Calculated properties

r2SCAN+rVV10 predicts that BiPd3O4 (Pm-3n) has a shear modulus of elasticity of 31 GPa and an elastic modulus (E) of 88 GPa. r2SCAN+rVV10 gives K2Na3AuO4 (C2/m) a shear modulus of elasticity of 15 GPa and an elastic modulus (E) of 41 GPa.